magnesium mercury selenide MgHg3Se4 in P-43m, bromine on the selenium site (BrSe), 1-in-16 replacement / HSE06 hybrid DFT (remark: doubtful: it includes the strain energy of another functional's geometry) / energy of substitution 0.3 eV
Y4Rh3Pd in P4/mmm, Ir substituting for Rh (site 3 of 3), 1 in 12 / BEEF-vdW / energy of substitution -0.1 eV
Ti-Ta-Mo-Co compound Ti2TaMoCo8 in Pmm2, hafnium on the titanium site (HfTi) (next to 12 Co, 2 Ta and 2 Ti), 1-in-4 replacement / r2SCAN+rVV10 (remark: doubtful: it includes the strain energy of another functional's geometry) / energy of substitution -0.2 eV
CaInB2O6 in R-3, silicon on the boron site (SiB), 1-in-8 replacement / r2SCAN-L (remark: doubtful: it includes the strain energy of another functional's geometry) / energy of substitution -1.3 eV